First-principles data

| Compound | Symmetry | System | Method | Result |
|---|---|---|---|---|
| NbTaTiN₃ | P3m1 | at a pressure of 9 GPa | r2SCAN | volume 10.1 Å³/atom |
| Ti₂VSi₃C₆ | P3m1 | - | HSE06 | theoretical band-gap energy 0.00 eV |
| cubic indium(III) nitride | - | +4.5% [110]/[001] shear strain | r2SCAN | E_strain 8.193 meV per atom; shear stress τ 3.765 GPa |
| Cu₇Li₃ | C2/m | - | PET-MAD-S 1.6 (machine-learned potential) | lowest zone-centre optic mode frequency (negative when imaginary) 79.05 1/cm |